First-principles data

compound	system	functional	remark	result
reaction CH3OH* → CH3* + OH* on Ru(10-15) precovered with 1.2 dmpd per nm²	1.69 nm² cell, dmpd: 2,4-dimethylpentadienyl	harmonic transition-state theory on optB88-vdW//rev-vdW-DF2	the same calculation in rev-vdW-DF2 missed its lab check on clean surfaces' barriers	lg(k_fwd/s⁻¹) at 200 °C 0.0; lg(k_fwd/s⁻¹) at 300 °C 2.4; lg(k_fwd/s⁻¹) at 400 °C 4.1; common logarithm of the rate constant of the back reaction in s⁻¹ per site, at 300 °C and unit coverages -9.5; log10 of the reactive sticking coefficient at 300 °C, neglecting site blocking by the layer -5.6
surface reaction HCOOH_ads → HCOO_ads + H_ads on Rh(111) with 3.0 × 10¹⁴ cm⁻² of preadsorbed PF3	supercell area of 1.01 nm²	harmonic transition-state theory on r2SCAN+rVV10//rev-vdW-DF2	the same calculation in rev-vdW-DF2 missed its lab check on clean surfaces' barriers; the slab's lower magnetic state isn't used	lg(k_fwd/s⁻¹) at 200 °C 10.1; lg(k_fwd/s⁻¹) at 300 °C 10.7; lg(k_fwd/s⁻¹) at 400 °C 11.0; common logarithm of the rate constant of the back reaction in s⁻¹ per site, at 300 °C and unit coverages 3.8
surface reaction MoO2I2* + Al* ⟶ MoO2I* + AlI* on the Mo(111) slab	-	harmonic transition-state theory on r2SCAN+rVV10//rev-vdW-DF2	the same calculation in rev-vdW-DF2 missed its lab check on barriers; a bond is so stretched that an adsorbate may be little more than its pieces; the barrier may be far too high, as the path may not begin at the reactant's lowest pose	base-10 logarithm of the per-site forward rate constant in s⁻¹ at 200 °C and unit coverages 0.4; base-10 logarithm of the per-site forward rate constant in s⁻¹ at 300 °C and unit coverages 2.5; base-10 logarithm of the per-site forward rate constant in s⁻¹ at 400 °C and unit coverages 4.1
CHCHO* dissociation into HCO* and CH* on Ir(100)	-	harmonic transition-state theory on optB88-vdW//rev-vdW-DF2	the same calculation in rev-vdW-DF2 missed its lab check on barriers	lg(k_fwd/s⁻¹) at 200 °C 3.0; lg(k_fwd/s⁻¹) at 300 °C 4.8; lg(k_fwd/s⁻¹) at 400 °C 6.1; common logarithm of the rate constant of the back reaction in s⁻¹ per site, at 300 °C and unit coverages -0.5
reaction Ru(EtCp)2* → Ru(cyclo[C(CHCH3)CHCHCHCH])(EtCp)* + H* on Al-terminated RuAl(100) precovered with 1.2 (EtCp) per nm²	supercell area of 1.61 nm²	harmonic transition-state theory on optB88-vdW//rev-vdW-DF2	the same calculation in rev-vdW-DF2 missed its lab check on clean surfaces' barriers; the layer rearranges into a higher form than its reference, and a lower one may exist; the search may have missed a lower arrangement of the layer; may be too fast, as any rise to the separated fragments isn't counted	lg(k_fwd/s⁻¹) at 200 °C -2.8; lg(k_fwd/s⁻¹) at 300 °C -0.1; lg(k_fwd/s⁻¹) at 400 °C 1.8; log10 of the reactive sticking coefficient at 300 °C, neglecting site blocking by the layer -8.3
splitting of surface-bound SiBr3 into surface-bound SiBr2 and one bromine adatom on the molybdenum/silicon-terminated (110) face of tetragonal MoSi2	-	harmonic transition-state theory on optB88-vdW//rev-vdW-DF2	the same calculation in rev-vdW-DF2 missed its lab check on barriers	lg(k_fwd/s⁻¹) at 200 °C 11.4; lg(k_fwd/s⁻¹) at 300 °C 11.5; lg(k_fwd/s⁻¹) at 400 °C 11.7; common logarithm of the rate constant of the back reaction in s⁻¹ per site, at 300 °C and unit coverages 7.4